Task: estimate the HISS result for an O vacancy with added 2 F near the interface of SiO2 on Si0.75Ge0.25(001) strained to Si (z = 0.3 Å into Si0.75Ge0.25, with z = 0 at interface 1) (remark: one site in one model; shallow levels aren't counted; includes a wider rearrangement of the stack).
Answer: thermodynamically stable charge state for all Fermi levels in the Si0.75Ge0.25 gap 0.00 e

Task: estimate the TASK result for B on Si's site near the interface of pseudomorphic Si0.75Ge0.25 on Si(001) (z = 0.7 Å into Si0.75Ge0.25, with z = 0 at interface 1) (remark: one site in one model; shallow levels aren't counted).
Answer: thermodynamically stable charge state for all Fermi levels in the Si0.75Ge0.25 gap -1 e